Calculated properties

Task: estimate the MACE-MPA-0 (machine-learned potential) result for Ni3 Pd1 in No. 187.
Answer: bulk modulus K 194 GPa

Task: estimate the DFT (r2SCAN) result for wurtzite gallium(III) antimonide.
Answer: Debye temperature from elastic wave velocities 264.7 K
As measured, GaSb (zincblende, F-43m) has a Debye temperature of 266.1 K (from elastic constants, referred to 0 K).

Q: What does DFT (PBE) give for Al2 Bi1 La1 O6 in No. 155 (ε_biax = -4.5% in the (0001) plane, all other strains zero)?
A: The average distance from each atom to its closest neighbor is 1.971 Å, the shortest bond length from O to its first coordination sphere is 1.861 Å and the distance from O to its farthest first-shell neighbor is 1.867 Å.

Q: What does DFT (PBE) give for Ca2 Mn2 N1 in No. 123 (+0.5% isotropic strain within the (001) plane)?
A: The net spin moment is 0.0 μ_B/atom.

Task: estimate the SevenNet-l3i5 (machine-learned potential) result for Nb2 O8 Ta1 Ti1 in No. 6 (+1.6% isotropic strain within the (010) plane).
Answer: cell volume per atom 12 Å3/atom

Q: What does SevenNet-l3i5 (machine-learned potential) give for kagome iron monostannide (remark: not the ground state)?
A: The E_f is 0.0 eV atom⁻¹.

Q: What does DFT (PBE) give for Zn2STe in P3m1 (P3m1 order with 12% unlike pairs)?
A: The E_f is -0.6 eV atom⁻¹.

Q: What does MACE-MPA-0 (machine-learned potential) give for Ca2 O6 Pb1 Sn1 in No. 123?
A: The E_f is -1.9 eV atom⁻¹.

Q: What does GLLB-SC give for ordered Hf0.5Zr0.5O2 in No. 65 (+1% isotropic strain within the (001) plane) (remark: doubtful)?
A: The conduction-band effective mass is 1.00 m₀.

Task: estimate the rev-vdW-DF2 result for Bi2 Ga1 Sb1 Te6 in No. 8 (ε_biax = +1.5% in the (100) plane, all other strains zero).
Answer: E(ε) − E(0) 3.401 meV per atom and average in-plane stress (tensile positive) 1.131 GPa

Q: What does DFT (PBEsol) give for Al1 As3 Ga2 in No. 115 (+4.5% isotropic strain within the (110) plane)?
A: The computed bandgap energy is 0.2 eV.

Task: estimate the DFT (PBEsol) result for hexagonal WSi2 in P6222 (-2% biaxial strain in the (11-20) plane).
Answer: lowest optical phonon frequency at Γ (imaginary shown as negative) 158.7 cm^-1